First-principles data

ordered Ba0.5Sr0.5Zr0.5Ti0.5O3 (Pmm2, #25)
functional: PBE
average distance d_avg from Sr to the 12 nearest atoms: 2.910 angstrom